DFT results

double perovskite La$_{2}$FeCoO$_{6}$ (R-3), tin-for-cobalt substitution, on 1 of 4 sublattice sites by r2SCAN+rVV10 (remark: doubtful) -> total magnetic moment per cell 19 Bohr magnetons
Zr3SiO8 (I-42m), neutral Zr vacancy (8-fold site), 24-atom cell by OFR2 -> total magnetic moment per cell 4 Bohr magnetons, largest local magnetic moment (spin contribution) 0.456 Bohr magnetons
rutile GeO$_{2}$ (P4$_{2}$/mnm), molybdenum-for-germanium substitution, on 1 of 8 sublattice sites by LDA (remark: doubtful: the moment doesn't fit the electron count, so bands are partly filled on this k-mesh) -> total magnetic moment per cell 1.25 Bohr magnetons, largest local magnetic moment (spin contribution) 0.940 Bohr magnetons
Sr$_{2}$RuFeO$_{6}$ (C2/m), neutral ruthenium monovacancy, 40 atoms/cell by AM05 (remark: doubtful: the moment doesn't fit the electron count, so bands are partly filled on this k-mesh) -> total magnetic moment per cell 18.91 Bohr magnetons, largest local magnetic moment (spin contribution) 2.835 Bohr magnetons
CdZn$_{3}$S$_{3}$Te (P3m1), neutral zinc monovacancy (site 4 of 6), 48 atoms/cell by PBEsol (remark: doubtful: the moment doesn't fit the electron count, so bands are partly filled on this k-mesh) -> total magnetic moment per cell 0.500 Bohr magnetons, largest local magnetic moment (spin contribution) 0.109 Bohr magnetons
Ca$_{2}$YAgSe$_{4}$ (P2/m), bromine-for-selenium substitution (next to 2 Ag, 3 Ca and 1 Y), on 1 of 16 sublattice sites by PBEsol (remark: doubtful) -> total magnetic moment per cell 0.396 Bohr magnetons, largest local magnetic moment (spin contribution) 0.037 Bohr magnetons
K$_{2}$CdSn (Cmcm), neutral tin self-interstitial, 32 atoms/cell by LDA -> total magnetic moment per cell 0.000 Bohr magnetons, largest local magnetic moment (spin contribution) 0.000 Bohr magnetons
CaVO$_{2}$ (C2/m), titanium-for-vanadium substitution, on 1 of 8 sublattice sites by PBEsol (remark: doubtful: the moment doesn't fit the electron count, so bands are partly filled on this k-mesh) -> total magnetic moment per cell 1.15 Bohr magnetons, largest local magnetic moment (spin contribution) 2.011 Bohr magnetons
La$_{3}$MoO$_{6}$ (R-3), neutral hydrogen interstitial, 40 atoms/cell by mBEEF (remark: not the ground state) -> total magnetic moment per cell 11 Bohr magnetons, largest local magnetic moment (spin contribution) 2.504 Bohr magnetons
TlAlMo2O8 (P-3m1), neutral Tl interstitial, 36-atom cell by PBEsol -> total magnetic moment per cell 1 Bohr magnetons, largest local magnetic moment (spin contribution) 0.089 Bohr magnetons
AgBC$_{4}$N$_{4}$ (P-43m), titanium-for-silver substitution, on 1 of 4 sublattice sites by PBEsol -> total magnetic moment per cell 1 Bohr magnetons, largest local magnetic moment (spin contribution) 0.484 Bohr magnetons
In$_{4}$Sn$_{3}$O$_{12}$ (P1), mercury-for-indium substitution (site 3 of 4), on 1 of 8 sublattice sites by rev-vdW-DF2 -> total magnetic moment per cell 0.999 Bohr magnetons, largest local magnetic moment (spin contribution) 0.222 Bohr magnetons
Rb2Se2O7 (C2/c), N substituting for O (site 1 of 4), 1 in 28 by PBEsol -> total magnetic moment per cell 1 Bohr magnetons, largest local magnetic moment (spin contribution) 0.588 Bohr magnetons
Sr$_{3}$CaFe$_{4}$O$_{12}$ (P4/mmm), neutral strontium monovacancy (site 2 of 3), 40 atoms/cell by HSE12s (remark: doubtful) -> total magnetic moment per cell 30 Bohr magnetons
SnGe$_{2}$Si$_{5}$ (P-42m), bismuth-for-tin substitution, on 1 of 4 sublattice sites by HSE06 (remark: doubtful) -> total magnetic moment per cell 0.000 Bohr magnetons, largest local magnetic moment (spin contribution) 0.000 Bohr magnetons
LiMgFeO3 (C2), Co substituting for Fe, 1 in 8 by PBEsol -> total magnetic moment per cell 1.038 Bohr magnetons, largest local magnetic moment (spin contribution) 3.742 Bohr magnetons
In$_{3}$Al$_{3}$P$_{4}$Sb$_{2}$ (P1), neutral antimony self-interstitial, 48 atoms/cell by r2SCAN -> total magnetic moment per cell 1 Bohr magnetons, largest local magnetic moment (spin contribution) 0.196 Bohr magnetons
Mo$_{2}$Se$_{3}$Te (R3m), neutral molybdenum monovacancy (next to 6 Se), 24 atoms/cell by vdW-DF-cx (remark: doubtful: the moment doesn't fit the electron count, so bands are partly filled on this k-mesh) -> total magnetic moment per cell 1.5 Bohr magnetons, largest local magnetic moment (spin contribution) 0.237 Bohr magnetons
GaAl$_{7}$P$_{8}$ (P3m1), neutral antisite aluminum on the phosphorus sublattice (site 3 of 8), 48 atoms/cell by WC (remark: doubtful) -> total magnetic moment per cell 0.137 Bohr magnetons, largest local magnetic moment (spin contribution) 0.014 Bohr magnetons
LaCrP$_{2}$O$_{8}$ (P-3), tin-for-phosphorus substitution, on 1 of 6 sublattice sites by PBEsol+SOC -> total magnetic moment per cell 7.998 Bohr magnetons, largest local magnetic moment (spin contribution) 2.491 Bohr magnetons, largest single-atom μ$_{orb}$ (magnitude) 0.054 Bohr magnetons
PtGeS$_{2}$Se (C2/m), phosphorus-for-sulfur substitution (2-fold site), 5% P substitution by r2SCAN+rVV10 -> total magnetic moment per cell 1 Bohr magnetons, largest local magnetic moment (spin contribution) 0.447 Bohr magnetons
ilmenite-type CaSnO$_{3}$, titanium-for-calcium substitution, on 1 of 8 sublattice sites by PBEsol (remark: doubtful: the moment doesn't fit the electron count, so bands are partly filled on this k-mesh) -> total magnetic moment per cell 1.475 Bohr magnetons, largest local magnetic moment (spin contribution) 0.822 Bohr magnetons
alpha-CuInSe$_{2}$, tungsten-for-indium substitution, on 1 of 10 sublattice sites by r2SCAN -> total magnetic moment per cell 1.074 Bohr magnetons, largest local magnetic moment (spin contribution) 0.695 Bohr magnetons
AsNbO$_{4}$ (P-1), silicon-for-arsenic substitution, on 1 of 6 sublattice sites by rVV10 -> total magnetic moment per cell 1 Bohr magnetons, largest local magnetic moment (spin contribution) 0.121 Bohr magnetons